crystal & symmetry & case & method & remark & result \\
\hline
alpha-Al2O3 & R-3c & Ca on Al's site next to Mg on Al's site, charge -1, spin 1/2, about C1 symmetry, nucleus: Al with 6 O at 1.82 to 1.98 Å, 1.92 Å from the atom with the most spin & DD-PBE0 on HSE06 geometries & the isotropic part lacks core polarization & isotropic hyperfine parameter a for ²⁷Al -18.3 MHz; b(²⁷Al) = (A∥ − A_iso)/2 0.56 MHz \\
amorphous In2O3 & - & In atom (neighbours O at 2.11, 2.13, 2.15, 2.19, 2.20 and 2.20 Å; nearest metal In at 3.18 Å; 2.55 Å from the defect) at interstitial H (charge +1; as a hydroxyl; nearest metals In at 2.5 Å, In at 2.6 Å, In at 2.6 Å, In at 3.0 Å and In at 3.4 Å) & LAK on r²SCAN geometries & such values missed their lab check, which had only other elements; a learned potential made the glass & quadrupole coupling constant C_Q of ¹¹⁵In 122 MHz; quadrupolar asymmetry parameter ηQ 0.88 \\
Zn guest atoms at the symmetric (20-21)[1-210] tilt boundary of hcp Ru & - & substituting for Ru, 4.18 solute atoms per nm² & PBEsol + Landauer transport & the same calculation in r2SCAN missed its lab check on pure metals' clean boundaries; may not be converged & impurity-induced excess boundary resistance (resistance × area) 0.225 fΩ m²; area-specific resistance 0.697 fΩ m²; average probability of electron reflection 51.0 %; area-normalized Landauer conductance 0.7318 ×10¹⁵ S/m² \\
an O vacancy with added H near the interface of amorphous Al2O3 on β-Ga2O3(-201) & - & 3.3 Å into the β-Ga2O3 from interface 1 & HSE06 & one site in one model; a metastable level; the passivant doesn't stay bonded at the defect; this method missed its lab check & ε(+3/+2) above the β-Ga2O3 valence band maximum 3.09 eV; ε(+2/+1) above the β-Ga2O3 valence band maximum 1.30 eV \\
NiCl2/NiAl(110) adsorption system (Al/Ni-terminated, 12.8 Al/nm² preadsorbed) & - & 0.94 nm² cell & RPBE//rev-vdW-DF2 & the same calculation in rev-vdW-DF2 missed its lab check on clean surfaces; it may split as it lands & ΔE_ads (negative for stable adsorption) -3.81 eV; shift in adsorption energy vs. the clean surface (positive if weaker) -1.81 eV \\
near-interfacial Si_i defect in a SiO2/Si3N4 stack & - & 2.4 Å into the amorphous Si3N4 from interface 1, bonded to 2 N + 1 O + 1 Si at charge +2, bonded to 2 N + 1 Si at charge -2 & TASK & one site in one model; shallow levels aren't counted; includes a wider rearrangement of the stack; the defect moves or rebonds away from this site; its depth differs with its charge & equilibrium charge state for EF = E_VBM of a-Si3N4 2 e; stable charge state with the Fermi level at the conduction band minimum of a-Si3N4 -2 e \\
Fe_6 cluster on the clean wurtzite ZnO(10-10) surface & - & unreacted with the surface & PBEsol & the same calculation in r2SCAN+rVV10 missed its lab check; a larger cell may hold a lower, longer shape; rests on an intact structure that is metastable against reacting with the surface; the flat form isn't level & relative energy of the upright or heaped isomer with respect to the flat-lying isomer 0.08 eV \\
fluorinated (110)-oriented rutile SnO2 with a surface fluorine concentration of 9.3 atoms nm⁻² & - & reaction Sn(OCH3)3* + F* → Sn vacancy + SnF(OCH3)3(g) at a top Sn atom (originally bonded to 5 O and 1 F), 1.29 nm² cell & rev-vdW-DF2//r²SCAN+rVV10 & not checked against measurements; a state may be metastable; sensitive to the slab's thickness; the last uptake includes an O atom's return to its site & desorption energy of the etching product 2.90 eV \\
GaN(1-100) with an overlayer of SiO2 & - & Ga atom (bonded to 3 N at 1.85 to 1.88 Å; 2.3 Å from the defect's centre; 1.0 Å into the GaN from the interface) at a Ga dangling bond (backed by three N) with added H (charge +2; 0.3 Å into the amorphous SiO2 from the interface) in a stack & r²SCAN ΔSCF on HSE06 geometries & atoms' shifts narrowly missed their lab check; one small model of the interface; the passivant doesn't stay bonded at the defect; a bond of the stack has broken; the defect has rebonded away from its first site & Ga 2p XPS chemical shift relative to the average binding energy inside defect-free GaN 2.00 eV \\
ScCl2(H2O)-NHSc(OH)2(H2O) cluster model of ScN at the second transition state of scandium–nitrogen bond scission by HF2⁻ in aqueous medium & - & 3 further explicit waters, etchant at 1 mol/L, a path on which the metal first binds the new group; at this point: Sc-F forms & ωB97M-V/SMD//B3LYP-D4 & - & Wiberg bond order (WBO) of the scandium–nitrogen bond to the leaving group 0.53; IAO atomic charge at the Sc centre 1.24 e; IAO partial charge of the leaving nitrogen atom -1.00 e; Wiberg bond index (WBI) for the incipient Sc–F bond 0.08 \\
monoclinic indium gallium zinc oxide & P2/m, #10 & Zn_Ga-Hf_In, Ga and Zn ordered in rows, charge +1, spin 1/2, on the In site with 6 O at a mean 2.19 Å, about Cs symmetry, nucleus: O with 1 Ga at 1.94 Å and 2 Zn at 2.05 Å, with the most spin & r²SCAN on HSE06 geometries & - & e²qQ/h for ¹⁷O -9.33 MHz; site spin magnetisation (Voronoi-cell integration) 0.667 electrons \\
reaction Mo(C6H6)2* → Mo(cyclo[CCHCHCHCHCH])(C6H6)* + H* on Si-terminated tetragonal MoSi2(112) precovered with 4.8 H per nm² & - & 1.65 nm² cell & harmonic transition-state theory on RPBE//rev-vdW-DF2 & the surface itself rearranges; may be too fast, as any rise to the separated fragments isn't counted & log10 of the forward rate constant in s⁻¹ at 200 °C -6.5; log10 of the forward rate constant in s⁻¹ at 300 °C -3.3; log10 of the forward rate constant in s⁻¹ at 400 °C -1.0 \\
wurtzite gallium mononitride & P63mc, #186 & V_N-Sc_Ga, charge +2, spin 1/2, about Cs symmetry, nucleus: Ga with 3 N at 1.88 to 1.89 Å, 3.35 Å from the atom with the most spin & r²SCAN on HSE06 geometries & - & ⁶⁹Ga quadrupolar coupling constant CQ 88.5 MHz; site spin magnetisation (Voronoi-cell integration) 0.112 electrons \\
amorphous In-Ga-Zn oxide (In:Ga:Zn = 1:2:1) & - & Ga atom (bonded to 4 O at 1.80 to 1.92 Å) (the lower in coupling of 2 such), defect-free, quenched sample 5 & r2SCAN & such values missed their lab check; a learned potential made the glass & ⁷¹Ga C_Q -13.0 MHz; quadrupolar asymmetry parameter ηQ 0.45 \\
cubic Al8SbAs7 & F-43m, #216 & Ir_Al defect, an ordered alloy, on the 16e site with 3 As + 1 Sb neighbours at a mean 2.49 Å & HSE06 & - & free-to-bound emission linewidth at 300 K (electron capture in charge state +1) 0.26 eV \\
gas-phase protolysis Ti(N(CH3)2)3Cp + CH3OH → Ti(N(CH3)2)2(CH3O)Cp + HN(CH3)2 & - & - & PW6B95-D3(BJ)//ωB97X-D3(BJ) & the same calculation in ωB97M-V missed its lab check on activation energies & activation enthalpy at 298 K relative to the separated reactants on the singlet surface 14.0 kJ mol⁻¹ \\
β-Si3N4(10-10) (NH2: 4.5 nm⁻², NH: 4.5 nm⁻²) & - & band of the symmetric N-H stretch of hydrogen-bonded NH2 bonded to Si (4 modes per cell) at the reacting site before the step N-H* + Hf(NMe2)4 → N-Hf(NMe2)3* + HNMe2, 1.3 nm² cell & PBEsol & - & mean bond length ⟨r⟩ of the stretching bonds 1.032 Å \\
cubic trinickel aluminide & Pm-3m, #221 & L12 structure, in shear on (111) along [11-2], other stresses relaxed & PBEsol & - & bond distance r_Ni–Al (bond with the largest elongation, shear strain 0%) 2.490 Å; bond distance r_Ni–Al (bond with the largest elongation, shear strain 1.4%) 2.504 Å; bond distance r_Ni–Al (bond with the largest elongation, shear strain 3.5%) 2.526 Å; bond distance r_Ni–Al (bond with the largest elongation, shear strain 7%) 2.563 Å; bond distance r_Ni–Al (bond with the largest elongation, shear strain 10.5%) 2.601 Å \\
regular Si atom (as a self-trapping site) near the interface of SiO2 on Si(001) (model 4) & - & 1.9 Å into the amorphous SiO2 from interface 1, at a site bonded to 4 O & HSE06 & one site in one model; shallow levels aren't counted & stable defect charge state q from VBM to CBM of Si 0.00 e \\
amorphous In-Zn oxide (In:Zn = 1:5) & - & O atom (bonded to 1 In and 3 Zn; 2.95 Å from the defect) at interstitial H (charge -1; as a hydroxyl; nearest metals Zn at 2.5 Å, Zn at 2.5 Å, Zn at 2.5 Å, Zn at 2.6 Å and Zn at 3.1 Å) & HSE06 on r²SCAN geometries & such values missed their lab check; a learned potential made the glass; it may ionize in a larger cell; metals trap two of the electrons, and in HSE06 such forms are almost never as stable as charge +1; the sign means little, as η is near 1 & ¹⁷O quadrupole coupling C_Q (eQV_zz/h) 1.65 MHz \\
TiAlN2 & I41/amd & Sb migration by the vacancy mechanism, an ordered alloy, on N's site, paired with a vacancy of N & RPBE on r²SCAN geometries & the same calculation in r2SCAN missed its lab check & activation energy for diffusion with a frozen-in vacancy concentration 2.24 eV \\
amorphous In-Ga-O with In:Ga = 1:1 & - & O atom (bonded to 1 In and 2 Ga; 3.24 Å from the defect) at an O vacancy (charge +2; the missing O was bonded to 1 In and 2 Ga; nearest metals Ga at 2.2 Å, Ga at 2.3 Å, In at 2.5 Å, Ga at 2.8 Å and Ga at 3.6 Å) & HSE06 on r²SCAN geometries & such values missed their lab check; a learned potential made the glass & ¹⁷O quadrupole coupling C_Q (eQV_zz/h) 5.26 MHz \\
glassy TiO2 & - & reaction Ti-O + CH3OH → Ti-OCH3 + H-O of one molecule with one Ti-O bond, at one 2.08 Å bond picked for a low transition state, with the attacked Ti bonded to 5 O, and the leaving O to 2 Ti at an angle of 143° to the bond, with the molecule beside it, before it reacts & r²SCAN+rVV10 & a learned potential made the glass & d(Ti–O) between the attacked and leaving atoms 2.11 Å; separation between the Ti under attack and the incoming molecule's O 2.36 Å; d(O_molecule–H_transferred) 0.97 Å; leaving O–transferred H separation 2.08 Å \\
protonolysis reaction Al(CH3)2Cl(g) + CH3CH2OH(g) → Al(CH3CH2O)(CH3)2(g) + HCl(g) & - & - & CCSD(T)//ωB97X-D3(BJ) & - & ΔrH(298 K) 25.7 kJ mol⁻¹ \\
clean InAs(111)B(2×2) slab & - & reaction Ga(CH3)3(g) → Ga(CH3)2* + CH3* (dissociative adsorption) at two atoms of one trimer (bare As and bare As), 1.92 nm² cell & RPBE//r²SCAN+rVV10 & r2SCAN+rVV10 missed its lab check on barriers & activation energy from the adsorbed state 1.59 eV; transition state energy with respect to the isolated reactants 1.87 eV; overall energy barrier (largest rise from any state to a later one) 1.87 eV \\
dissociation of adsorbed AlH(CH3)2 into adsorbed AlH(CH3) and CH3 on Al-terminated Al3Ta(110) with 7.2 preadsorbed Br atoms per nm² & - & 1.4 nm² cell & r²SCAN+rVV10//rev-vdW-DF2 & the same calculation in rev-vdW-DF2 missed its lab check on clean surfaces' barriers; the surface itself rearranges; the layer rearranges into a lower form than its reference; the layer has a lower arrangement that the search missed; counts from the reactant's rearranged layer; the top may be too high, as its layer is in a higher form than the reactant's; may include a further rebuilding of the surface & ETS − EIS, with the adsorbed reactant as initial state 0.35 eV \\
a C vacancy near the interface of SiO2 on 4H-SiC(11-20) & - & 5.3 Å into the 4H-SiC from interface 1, at a site bonded to 4 Si & HSE06 & one site in one model; this method missed its lab check & isotropic 29Si hyperfine splitting constant of the atom bearing the most spin density, in the +1 charge state -139.5 MHz \\
reaction Mo(CH2CHCH2)Cp(CO)2* → Mo(CH2CHCH2)Cp(CO)* + CO* on Mo(110) precovered with 4.6 O per nm² & - & 1.75 nm² cell & RPBE//rev-vdW-DF2 & - & ETS − EIS, with the adsorbed reactant as initial state 0.36 eV \\
4H-carborundum & P63mc, #186 & Si_C-As_Si, 4H polytype, charge 0, spin 1/2, on the hexagonal site of C and the quasi-cubic site of Si, about Cs symmetry, nucleus: As with 3 C at 1.97 to 1.98 Å and 1 Si at 2.21 Å, part of the defect and with the most spin & PBEsol on HSE06 geometries & this charge is never the stable one & ⁷⁵As nuclear quadrupole coupling constant -139 MHz; site spin magnetisation (Voronoi-cell integration) 0.129 electrons \\
clean m-ZrO2(-111) & - & O atom (in C3H9OSi; bonded to Si, and to Zr of the surface) of reacted SiMe3(OH) (split into C3H9OSi (on Zr) and H (on O)), coverage 0.75 per nm² & PBEsol ΔSCF on r²SCAN+rVV10 geometries & its lab check passed, but had no case like this; other products may be lower & O 1s BE (vs. E_vac of the adsorbate-free surface, one-point calibration to experiment) 535.27 eV; binding energy offset of the oxygen 1s photoemission peak from the substrate's own peak -0.07 eV \\
amorphous indium gallium zinc oxide with an atomic ratio of In:Ga:Zn = 2:1:3 & - & O atom (of those within 4 Å) whose 1s level changes most at an O vacancy (charge +2) & LAK ΔSCF on r²SCAN geometries & not checked against measurements; a learned potential made the glass; some sites include a lasting rearrangement of the glass & 1σ spread of the O 1s core-level binding-energy shift over 30 sites 0.43 eV \\
GaAlAs2 (P-4m2) with Zn on 6.25% of the Ga sites (6.8×10²⁰ cm⁻³) & - & ordered alloy, periodic array of neutral dopants, at the undoped r2SCAN lattice, no spin-orbit coupling & LAK on r²SCAN geometries & not checked against measurements & rigid-band Fermi energy measured downward from the valence band edge of the dopant-free host at matched hole density 0.185 eV; Fermi-level DOS of the undoped crystal in the rigid-band approximation (RBA) at the same hole density p 5.9e+21 per eV per cm³ \\